Calculated properties

| formula | symmetry | system | theory | mean lattice thermal conductivity in r2SCAN at 600 K [W/(m K)] | lattice thermal conductivity in its worst direction at 600 K by the Boltzmann equation in r2SCAN [W/(m K)] | ratio of the best direction's lattice thermal conductivity to the worst's at 600 K by the Boltzmann equation in r2SCAN | mean width of the phonons, as a share of their frequency, at 600 K by the Boltzmann equation in r2SCAN [%] | share of the lattice thermal conductivity that is tunnelling between modes at 600 K by the Boltzmann equation in r2SCAN [%] |
|---|---|---|---|---|---|---|---|---|
| AcTaO4 | I41/a, tetragonal | temperature: 600 | Boltzmann equation in r2SCAN | 1.76 | 1.66 | 1.09 | 5.30 | 25.00 |